With r2SCAN on HSE06 geometries, we obtain for an iridium-on-aluminum substitution in aluminum nitride (charge +1, spin 1/2, about C1 symmetry, nucleus: Al with 4 N at 1.88 to 1.89 Å, 3.23 Å from the atom with the most spin) a quadrupole coupling constant CQ(²⁷Al) of 2.66 MHz and a ∫(ρ↑ − ρ↓) dV over the atom's Voronoi cell of 0.013 electrons.

Calculations on Hf on Al's site next to Si on Al's site in α-Al2O3 (R-3c) (charge +1, spin 1/2, about C3 symmetry, nucleus: Al with 6 O at 1.80 to 2.10 Å, 2.94 Å from the atom with the most spin, mean of 3 alike) with HSE06 (remark: this charge is never the stable one) yield a quadrupole coupling constant CQ(²⁷Al) of -5.20 MHz, a quadrupole asymmetry parameter of 0.83 and a ∫(ρ↑ − ρ↓) dV over the atom's Voronoi cell of 0.000 electrons.